Calculations on an isolated system of one neutral beryllium atom and one neutral iridium atom (spin treatment: unrestricted, state: lowest found) with scalar-relativistic r2SCAN yield an expectation value of the total spin-squared operator S² at r = 0.45 Å of 0.75, an expectation value of the total spin-squared operator S² at r = 0.5 Å of 0.75, an expectation value of the total spin-squared operator S² at r = 0.6 Å of 0.75, an expectation value of the total spin-squared operator S² at r = 0.7 Å of 0.75, an expectation value of the total spin-squared operator S² at r = 0.8 Å of 0.75 and an expectation value of the total spin-squared operator S² at r = 0.9 Å of 0.75.
With scalar-relativistic r2SCAN, we obtain for an isolated system of one neutral zirconium atom and one neutral antimony atom (spin treatment: unrestricted, state: lowest found) an expectation value of the total spin-squared operator S² at r = 0.35 Å of 3.76, an expectation value of the total spin-squared operator S² at r = 0.4 Å of 0.75, an expectation value of the total spin-squared operator S² at r = 0.45 Å of 0.77, an expectation value of the total spin-squared operator S² at r = 0.5 Å of 8.77, an expectation value of the total spin-squared operator S² at r = 0.6 Å of 0.78 and an expectation value of the total spin-squared operator S² at r = 0.7 Å of 0.75.
Calculations on an isolated system of one neutral oxygen atom and one neutral rhodium atom (spin treatment: unrestricted, state: lowest found) with scalar-relativistic r2SCAN yield an expectation value of the total spin-squared operator S² at r = 1 Å of 0.75, an expectation value of the total spin-squared operator S² at r = 1.1 Å of 3.75, an expectation value of the total spin-squared operator S² at r = 1.2 Å of 3.75, an expectation value of the total spin-squared operator S² at r = 1.3 Å of 3.75, an expectation value of the total spin-squared operator S² at r = 1.4 Å of 3.75 and an expectation value of the total spin-squared operator S² at r = 1.5 Å of 3.76.
With scalar-relativistic r2SCAN, we obtain for an isolated system of one neutral aluminum atom and one neutral zinc atom (spin treatment: unrestricted, state: lowest found) an expectation value of the total spin-squared operator S² at r = 0.5 Å of 0.76, an expectation value of the total spin-squared operator S² at r = 0.6 Å of 0.76, an expectation value of the total spin-squared operator S² at r = 0.7 Å of 1.52, an expectation value of the total spin-squared operator S² at r = 0.8 Å of 3.75, an expectation value of the total spin-squared operator S² at r = 0.9 Å of 3.75 and an expectation value of the total spin-squared operator S² at r = 1 Å of 3.75.
Calculations on an isolated system of one neutral magnesium atom and one neutral rubidium atom (spin treatment: unrestricted, state: lowest found) with scalar-relativistic r2SCAN yield an expectation value of the total spin-squared operator S² at r = 0.5 Å of 0.75, an expectation value of the total spin-squared operator S² at r = 0.6 Å of 3.75, an expectation value of the total spin-squared operator S² at r = 0.7 Å of 3.75, an expectation value of the total spin-squared operator S² at r = 0.8 Å of 0.76, an expectation value of the total spin-squared operator S² at r = 0.9 Å of 0.77 and an expectation value of the total spin-squared operator S² at r = 1 Å of 0.78.
Calculations on an isolated system of one neutral calcium atom and one neutral silver atom (spin treatment: unrestricted, state: lowest found) with scalar-relativistic r2SCAN yield an expectation value of the total spin-squared operator S² at r = 0.25 Å of 0.76, an expectation value of the total spin-squared operator S² at r = 0.3 Å of 0.76, an expectation value of the total spin-squared operator S² at r = 0.35 Å of 0.75, an expectation value of the total spin-squared operator S² at r = 0.4 Å of 0.75, an expectation value of the total spin-squared operator S² at r = 0.45 Å of 0.75 and an expectation value of the total spin-squared operator S² at r = 0.5 Å of 3.76.
Calculations on an isolated system of one neutral phosphorus atom and one neutral gold atom (spin treatment: unrestricted, state: lowest found) with scalar-relativistic r2SCAN yield an expectation value of the total spin-squared operator S² at r = 0.25 Å of 0.00, an expectation value of the total spin-squared operator S² at r = 0.3 Å of 0.00, an expectation value of the total spin-squared operator S² at r = 0.35 Å of 0.00, an expectation value of the total spin-squared operator S² at r = 0.4 Å of 0.00, an expectation value of the total spin-squared operator S² at r = 0.45 Å of 0.00 and an expectation value of the total spin-squared operator S² at r = 0.5 Å of 0.00.
With scalar-relativistic r2SCAN, we obtain for an isolated pair of neutral Be and Mo atoms (lowest electronic state found, spin-unrestricted) an expectation value of the total spin-squared operator S² at r = 0.1 Å of 2.00, an expectation value of the total spin-squared operator S² at r = 0.125 Å of 2.00, an expectation value of the total spin-squared operator S² at r = 0.15 Å of 2.00, an expectation value of the total spin-squared operator S² at r = 0.2 Å of 2.00, an expectation value of the total spin-squared operator S² at r = 0.25 Å of 2.00 and an expectation value of the total spin-squared operator S² at r = 0.3 Å of 2.00.